{"formula": "MgFeCo3O8", "sg": "R-3m", "case": "neutral Xe interstitial, 26-atom cell, from the pure elements", "xc": "DFT (PBEsol)", "formation energy [eV]": 5.4}
{"formula": "ordered In0.75Al0.25As", "sg": "P-4m2", "case": "neutral interstitial In (In(i)), 32-atom cell, chemical potentials of the pure elements", "xc": "vdW-DF3-opt2", "remark": "doubtful: it includes the strain energy of another functional's geometry", "formation energy [eV]": 3.0}
{"formula": "HfTiGe", "sg": "P4/nmm", "case": "neutral Ge-on-Ti antisite defect (Ge(Ti)), 24-atom cell, chemical potentials of the pure elements", "xc": "DFT (r2SCAN)", "formation energy [eV]": 0.5}
{"formula": "KCdBiCl6", "sg": "P312", "case": "neutral interstitial Cl (Cl(i)), 27-atom cell, chemical potentials of the pure elements", "xc": "mBEEF", "remark": "doubtful: it includes the strain energy of another functional's geometry", "formation energy [eV]": 0.9}
{"formula": "ordered Hf0.2Ti0.8C", "sg": "R-3m", "case": "neutral C vacancy defect (Vac(C)) (site 3 of 3), 40-atom cell, chemical potentials of the pure elements", "xc": "PET-OMat-S (machine-learned potential)", "formation energy [eV]": 0.6}
{"formula": "Ga2AlN3", "sg": "Cc", "case": "neutral Ga vacancy defect (Vac(Ga)) (site 1 of 2), 36-atom cell, chemical potentials of the pure elements", "xc": "DFT (r2SCAN)", "formation energy [eV]": 7.5}
{"formula": "GaAlAsSb", "sg": "Pmm2", "case": "neutral Sb vacancy defect (Vac(Sb)) (next to 2 Al and 4 Ga), 24-atom cell, chemical potentials of the pure elements", "xc": "DFT (r2SCAN)", "formation energy [eV]": 1.2}
{"formula": "In3GaTe3S", "sg": "Cm", "case": "neutral S vacancy defect (Vac(S)), 32-atom cell, chemical potentials of the pure elements", "xc": "DFT (PBEsol)", "formation energy [eV]": 1.8}
{"formula": "ScRhNi4", "sg": "F-43m", "case": "neutral Sc-on-Rh antisite defect (Sc(Rh)), 24-atom cell, chemical potentials of the pure elements", "xc": "PET-OMat-S (machine-learned potential)", "formation energy [eV]": -1.5}
{"formula": "In2Ga2PAs3", "sg": "Pm", "case": "neutral In vacancy defect (Vac(In)) (next to 3 As and 1 P), 32-atom cell, chemical potentials of the pure elements", "xc": "SevenNet-l3i5 (machine-learned potential)", "formation energy [eV]": 2.0}
{"formula": "ordered Rb0.8K0.2F", "sg": "Immm", "case": "neutral interstitial F (F(i)), 30-atom cell, chemical potentials of the pure elements", "xc": "hybrid DFT (HSE06)", "remark": "doubtful: it includes the strain energy of another functional's geometry", "formation energy [eV]": 0.6}
{"formula": "Cs2PdCuCl6", "sg": "I4/mmm", "case": "neutral interstitial Cs (Cs(i)), 30-atom cell, chemical potentials of the pure elements", "xc": "DFT (r2SCAN)", "formation energy [eV]": 0.2}
{"formula": "Au4Ag7", "sg": "P-6m2", "case": "neutral Au-on-Ag antisite defect (Au(Ag)) (11-fold site), supercell of 33 atoms, under gold-rich conditions", "xc": "DFT (PBEsol)", "formation energy [eV]": 0.0}
{"formula": "Ga3Al4P7", "sg": "R3", "case": "neutral Ga vacancy defect (Vac(Ga)), 28-atom cell, chemical potentials of the pure elements", "xc": "DFT (LDA)", "remark": "doubtful: it includes the strain energy of another functional's geometry", "formation energy [eV]": 5.0}
{"formula": "VWIr2", "sg": "P4/mmm", "case": "neutral Ir vacancy, 32-atom cell, from the pure elements", "xc": "optB88-vdW", "remark": "doubtful: it includes the strain energy of another functional's geometry", "formation energy [eV]": 3.3}
{"formula": "MgRuAs", "sg": "Pnma", "case": "neutral Ru vacancy defect (Vac(Ru)), 24-atom cell, chemical potentials of the pure elements", "xc": "r2SCAN+SOC", "remark": "doubtful: it includes the strain energy of another functional's geometry", "formation energy [eV]": 0.7}
{"formula": "Ga7P2As2Sb3", "sg": "Cm", "case": "neutral Sb vacancy defect (Vac(Sb)) (site 1 of 3), 42-atom cell, chemical potentials of the pure elements", "xc": "DFT (LDA)", "remark": "doubtful: it includes the strain energy of another functional's geometry", "formation energy [eV]": 2.3}
{"formula": "InGa5P6", "sg": "P2", "case": "neutral Ga vacancy (site 3 of 3), 24-atom cell, from the pure elements", "xc": "DFT (r2SCAN)", "formation energy [eV]": 4.6}
{"formula": "Ga8TeSe5S2", "sg": "P3m1", "case": "neutral S-on-Ga antisite (site 7 of 8), 48-atom cell, from the pure elements", "xc": "MACE-MPA-0+D3(BJ) (machine-learned potential)", "formation energy [eV]": 2.3}
{"formula": "SnGeSi6", "sg": "Amm2", "case": "neutral Ge-on-Si antisite (next to 2 Ge and 2 Si), 64-atom cell, from the pure elements", "xc": "DFT (PBEsol)", "formation energy [eV]": -0.1}
{"formula": "Y6GaSb2", "sg": "P31m", "case": "neutral Ga-on-Sb antisite defect (Ga(Sb)), 27-atom cell, chemical potentials of the pure elements", "xc": "SevenNet-0 (machine-learned potential)", "formation energy [eV]": 1.2}
{"formula": "ScBiFe2O6", "sg": "Amm2", "case": "neutral Sc-on-Fe antisite defect (Sc(Fe)), 30-atom cell, chemical potentials of the pure elements", "xc": "hybrid DFT (HSE06)", "remark": "not the ground state", "formation energy [eV]": -4.6}
{"formula": "Co13Ni3", "sg": "Amm2", "case": "neutral Ni vacancy defect (Vac(Ni)) (next to 9 Co and 3 Ni), supercell of 32 atoms, under nickel-rich conditions", "xc": "DFT (r2SCAN)", "formation energy [eV]": 1.9}
{"formula": "Hf5Ta2C7", "sg": "P-1", "case": "neutral B interstitial defect (B(i)), 28-atom cell, chemical potentials of the pure elements", "xc": "DFT (PBEsol)", "remark": "doubtful: it relaxed to a cell whose proportions differ from the given one's by over 8%", "formation energy [eV]": 3.4}
{"formula": "Y2Ir3Ga", "sg": "R-3m", "case": "neutral Y-on-Ga antisite defect (Y(Ga)), 48-atom cell, chemical potentials of the pure elements", "xc": "hybrid DFT (HSE06)", "remark": "doubtful: it includes the strain energy of another functional's geometry", "formation energy [eV]": 1.7}
{"formula": "YGa3", "sg": "Pm-3m", "case": "neutral Ga vacancy defect (Vac(Ga)), supercell of 32 atoms, under yttrium-rich conditions", "xc": "DFT (r2SCAN)", "formation energy [eV]": 0.2}
{"formula": "VNiP", "sg": "P-62m", "case": "neutral vanadium-on-P antisite defect (9-fold site), 27-atom cell, chemical potentials of the pure elements", "xc": "hybrid DFT (HSE06)", "remark": "doubtful: it includes the strain energy of another functional's geometry", "formation energy [eV]": 3.5}
{"formula": "Cd2Hg2Se3Te", "sg": "P3m1", "case": "neutral H interstitial, 32-atom cell, from the pure elements", "xc": "PET-OMat-S (machine-learned potential)", "remark": "doubtful: the cell, or its vacuum, may be too small for this result", "formation energy [eV]": 0.5}
{"formula": "CaPbSn2O6", "sg": "Amm2", "case": "neutral O interstitial, 30-atom cell, from the pure elements", "xc": "SevenNet-l3i5+D3(BJ) (machine-learned potential)", "formation energy [eV]": 0.5}
{"formula": "Cs2TeCl4I2", "sg": "I4/m", "case": "neutral Te vacancy defect (Vac(Te)), 36-atom cell, chemical potentials of the pure elements", "xc": "DFT (r2SCAN)", "formation energy [eV]": 3.8}
{"formula": "Sr2In7Ge", "sg": "P-4m2", "case": "neutral interstitial Sr (Sr(i)), 30-atom cell, chemical potentials of the pure elements", "xc": "SG4", "remark": "doubtful: it includes the strain energy of another functional's geometry", "formation energy [eV]": 2.1}
{"formula": "VH4O2Cl2", "sg": "C2/m", "case": "neutral interstitial Cl (Cl(i)), 45-atom cell, chemical potentials of the pure elements", "xc": "r2SCAN+D3(BJ)-ATM", "remark": "not the ground state", "formation energy [eV]": -0.6}